Simulation summary

| compound | symmetry | system | functional | remark | result |
|---|---|---|---|---|---|
| surface reaction SiClI3_ads → SiClI2_ads + I_ads on CoSi2(110), Co/Si termination | - | - | RPBE//rev-vdW-DF2 | the reactant is unbound in this method, so this means little | Ea from the adsorbed reactant 0.15 eV |
| monoclinic HfO2 | P21/c | Ti on Hf's site next to interstitial F, charge -2, spin 1/2, about C1 symmetry, nucleus: F with 3 Hf at 2.19 to 2.37 Å and 5 O at 2.28 to 2.52 Å, part of the defect, 3.25 Å from the atom with the most spin | PBEsol on HSE06 geometries | in a test radical the isotropic part was over 25% off the all-electron value | ¹⁹F isotropic hfc constant 3.79 MHz; ¹⁹F dipolar hyperfine coupling T (A∥ = A_iso + 2T) 3.49 MHz |
| polar orthorhombic Pca21 phase of ZrO2 codoped with nitrogen on 1.56% and hydrogen on 1.56% of the anion sites | - | stress-free, Zr32O62NH cell, single domain, axis 1 the long one and 3 along the polarization as counted from fluorite | r2SCAN+rVV10 | - | e33^clamped-ion 0.65 C m⁻²; e33 − e33^(0), with e33^(0) the clamped-ion term -2.10 C m⁻²; elastic stiffness coefficient C33, clamped-ion contribution 423 GPa |
| 3C-SiC (F-43m) with Ti on 3.12% of the C sites (1.5×10²¹ cm⁻³) | - | periodic array of neutral dopants, at the undoped r2SCAN lattice, site symmetry 3m, no spin-orbit coupling | TASK on r2SCAN geometries | not checked against measurements | calculated lowest in-gap IB mean energy, E − E_VBM 1.27 eV; calculated bottom of the lowest-lying impurity band within the bandgap, relative to the VBM 1.08 eV; calculated top of the lowest impurity band in the gap above the valence band edge 1.42 eV; occupation of the lowest impurity band in the band gap 100 %; percentage of the lowest impurity band in the gap residing on Ti 45 %; Ti-neighbor fraction of the lowest IB in the gap 22 % |